Calculated properties

| formula | space group | case | theory | remark | smallest-magnitude principal value of the ¹¹⁵In hyperfine tensor [MHz] | intermediate-magnitude principal value of the ¹¹⁵In hyperfine tensor [MHz] | principal ¹¹⁵In hyperfine coupling constant of largest magnitude [MHz] |
|---|---|---|---|---|---|---|---|
| wurtzite GaN | P63mc | Ca on Ga's site next to In on Ga's site, charge +1, spin 1, about Cs symmetry, nucleus: In with 4 N at 2.08 to 2.12 Å, part of the defect, 4.83 Å from the atom with the most spin | HSE | the isotropic part lacks core polarization | -3.22 | -3.84 | -3.96 |
| bixbyite In2O3 | Ia-3 | Ge on In's site next to Zn on In's site, charge +1, spin 1/2, on the In site with 6 O at a mean 2.18 Å and the In site with 6 O at a mean 2.19 Å, about C1 symmetry, nucleus: In with 6 O at 2.11 to 2.27 Å, 2.27 Å from the atom with the most spin | HSE | a lower, rearranged state exists; the isotropic part lacks core polarization | -82.1 | -83.6 | -87.3 |